Computed values

The Al-Li pair (AlGa–LiZn) in IGZO (InGaZnO4) (P2/m) (Ga and Zn ordered in rows, charge -1, atom: Li with 5 O at 1.95 to 2.47 Å, part of the defect) was studied in PBEsol ΔSCF on r2SCAN geometries (remark: such values missed their lab check, which had only other elements), where its Li 1s XPS chemical shift vs. Li on the Zn site (q = -1) equals 0.02 eV.